Computed values

an isolated pair of neutral W and Pt atoms, lowest electronic state found, the interaction energy over the bare nuclei's repulsion by scalar-relativistic r²SCAN (remark: not checked against measurements) -> screening function at an interatomic distance of 0.45 Å 0.0411, screening function at an interatomic distance of 0.5 Å 0.0321, screening function at an interatomic distance of 0.6 Å 0.0195, screening function at an interatomic distance of 0.7 Å 0.0124, screening function at an interatomic distance of 0.8 Å 0.00812, screening function at an interatomic distance of 0.9 Å 0.00536
unsupported (001) nanosheet comprising 6 cationic layers of orthorhombic Pca21-ZrO₂, polar axis c, with 1 × (Cl⁻ added on the positive face and H⁺ added on the negative face) per 27 Å² cell by LDA on r²SCAN+rVV10 geometries (remark: not checked against measurements; rough, as the bare film leaves this phase) -> ΔE_rxn per pair of charges added to the faces (clean-slab reference, HCl consumed, exothermic if negative) -2.556 eV
gas-phase dissociative ionization e⁻ + CoCl2(NHMe2) → CoCl(NHMe2)⁺ + Cl + 2 e⁻ by ωB97M-V//ωB97X-D3(BJ) (remark: not checked against measurements) -> thermochemical threshold at 0 K 10.87 eV
amorphous InGaZnO4 of low density (4.75 g/cm³), O atom (bonded to 3 Ga; 3.64 Å from the defect) at interstitial H (charge +1; as a hydroxyl; nearest metals Ga at 2.5 Å, Ga at 2.7 Å, In at 2.8 Å, Ga at 3.3 Å and Ga at 3.9 Å) by r²SCAN (remark: such values missed their lab check; a learned potential made the glass; includes a lasting rearrangement of the glass) -> ¹⁷O C_Q 5.78 MHz, asymmetry parameter of the nuclear quadrupole interaction 0.02
AlN(0001), with NH2 on three in four of the top Al atoms and NH3 on the rest, reaction N-H* + Ru(PhEt)(Et-chd) → N-Ru(Et-chd)(PhEt·H)* (Ru(PhEt)(Et-chd) = (1-ethyl-1,4-cyclohexadiene)(ethylbenzene)ruthenium), 1.00 nm² cell, gas at 10 Pa by transition-state theory on optB88-vdW//r²SCAN+rVV10 (remark: r2SCAN+rVV10 missed its lab check on sticking probabilities; a lower path may exist; crowded by its periodic images; includes a surface proton's move; the polar slab has an unscreened field; the product can fall back, so it assumes a further step that takes 1 s; with estimated vibrations) -> base-10 logarithm of the per-site net rate in s⁻¹ at 150 °C, assuming no competing reactions -26.8, base-10 logarithm of the per-site net rate in s⁻¹ at 250 °C, assuming no competing reactions -24.1, base-10 logarithm of the per-site net rate in s⁻¹ at 350 °C, assuming no competing reactions -22.9, base-10 logarithm of the per-site net rate in s⁻¹ at 450 °C, assuming no competing reactions -22.0
gas-phase dissociation Ta(NtBu)Cl → Ta(NtBu) + Cl by ωB97M-V//ωB97X-D3(BJ) (remark: not checked against measurements; spin-contaminated) -> 0 K bond dissociation energy 4.53 eV
the gas-phase dissociative electron attachment e⁻ + Hf(tBu)(OMe)3 → Hf(OMe)3 + tBu⁻ by r²SCAN-D4//ωB97X-D3(BJ) (remark: not checked against measurements) -> thermochemical threshold at 0 K 2.84 eV
monoclinic (P21/c) Hf₀.₅Zr₀.₅O₂ where Y and Gd occupy 6.25% and 6.25% of the cation sites and compensating vacancies occupy 3.12% of the O sites, stress-free, one quasi-random Hf14Zr14Y2Gd2O62 cell by HSE (remark: not checked against measurements) -> average ion-clamped dielectric constant ε∞ 4.27
Cu(100) under 3% of biaxial compression by RPBE -> work function 4.38 eV
bare Mo(110), reaction [C6H5N]H* + ZnEt2 → [C6H5N]ZnEt* + C2H6 (ZnEt2 = diethylzinc) at a full inhibitor layer of aniline (bound by aniline → C6H6N* + ½ H2; 2.6 per nm²), 1.54 nm² cell by optB88-vdW//r²SCAN+rVV10 (remark: not checked against measurements; its electronic state is in doubt) -> activation barrier from the adsorbed state 1.60 eV, energy of the adsorbed products relative to the separated reactants -1.22 eV
cubic BN, P_N, neutral, 1e20 defects/cm³ by r²SCAN + T-matrix and Boltzmann transport (remark: this method missed its lab check) -> avg. phonon-defect relaxation rate 1/τ_def (f = 3 THz) 0.057 ns⁻¹, avg. phonon-defect relaxation rate 1/τ_def (f = 4 THz) 0.19 ns⁻¹, avg. phonon-defect relaxation rate 1/τ_def (f = 6 THz) 1.2 ns⁻¹, avg. phonon-defect relaxation rate 1/τ_def (f = 8 THz) 5.1 ns⁻¹, avg. phonon-defect relaxation rate 1/τ_def (f = 12 THz) 94 ns⁻¹, avg. phonon-defect relaxation rate 1/τ_def (f = 16 THz) 120 ns⁻¹
glassy Si₃N₄, reaction Si-N + HCl → Si-Cl + H-N of one molecule with one Si-N bond, at one 1.77 Å bond picked for a low transition state, with the attacked Si bonded to 4 N, and the leaving N to 3 Si at angles of 108° and 123° to the bond by r²SCAN+rVV10 (remark: a learned potential made the glass) -> theoretical HOMO–LUMO gap at Γ of the initial molecule-free cell 3.24 eV
hydroxyl-covered (0001) face of alpha-Al₂O₃ bearing 15.3 bridged OH groups per square nanometre, surface O atom (bonded to Al, and to Mo of the adsorbate; 0.5 Å above the adsorbate-free surface's top heavy atom) beside the adsorbed product of the step O-MoCl4* + H2O → O-MoCl3(OH)* + HCl (earlier: MoCl5 binds at O-H and loses Cl as HCl), coverage 0.73 per nm² by r²SCAN ΔSCF on r²SCAN+rVV10 geometries (remark: its lab check passed, but had no case like this; the product may have lower forms) -> O 1s XPS binding energy referred to the vacuum level of the surface before adsorption and calibrated to a single measured peak 535.85 eV, O 1s core-level shift with respect to the substrate line 1.61 eV, initial-state contribution to the substrate-referenced oxygen 1s binding-energy shift 2.54 eV, final-state contribution to the O 1s core-level shift relative to the substrate peak -0.93 eV
adsorbate-free GaN(101̄0), reaction N2H4(g) → N2H3* + H* (dissociative adsorption; N2H3 goes to the Ga atom and H to the N atom) at two bonded surface atoms (bare Ga and bare N), 1.32 nm² cell by transition-state theory on HSE06-D3(BJ)//r²SCAN+rVV10 (remark: r2SCAN+rVV10 missed its lab check on barriers) -> lg(k/s⁻¹), adsorbed state → TS, at 700 °C 10.3, lg(k/s⁻¹), adsorbed state → TS, at 900 °C 10.8, lg(k/s⁻¹), adsorbed state → TS, at 1100 °C 11.2
a regular C-C bond near the interface of SiO2 on the polar faces of 4H-SiC (model 4), 1.1 Å into the 4H-SiC from interface 1, the Si face, (0001), of 4H-SiC against SiO2, at a site bonded to 1 C + 3 Si by HSE (remark: one site in one model; one charge is only metastable; the defect moves or rebonds away from this site; this method missed its lab check) -> +1/0 trap level above the valence band edge of 4H-SiC -0.89 eV, energy of the 4H-SiC CBM above the +1/0 transition level 4.02 eV, +1/0 CTL referenced to the VBM of amorphous SiO₂ 1.63 eV, Ec − E(+1/0), amorphous SiO₂ 5.84 eV
Si(111), with one F on each top Si atom, etch step (*Si)3Si• + HBr(g) → (*Si)3SiBr + H(g) (the dangling bond taking Br from HBr), 1.15 nm² cell by HSE06-D3(BJ)//r²SCAN+rVV10 (remark: this method missed its lab check on barriers; semilocal DFT tends to lower or remove radicals' barriers) -> activation energy from the adsorbed state 0.69 eV, relative energy of the transition state, with the separated reactants as zero 0.36 eV, reverse activation energy from the adsorbed products 0.15 eV, max_(i<j) (Ej − Ei) along the reaction path, including desorption 0.69 eV